BP (F-43m), As on P's site at the coherent twin boundary on (111), a rotation twin, charge 0; r²SCAN (VASP); distance from As on the site closest to the fault plane to its nearest B neighbor 2.041 angstrom; As off-site displacement (site nearest the fault plane) 0.00 angstrom; Q$_{Bader}$(As), far from the fault -0.2 e; minimum As–B distance far from the fault plane 2.038 angstrom; As off-site displacement (far from the fault plane) 0.00 angstrom; relaxation volume at a bulk-like site far from the fault plane 3.8 Å^3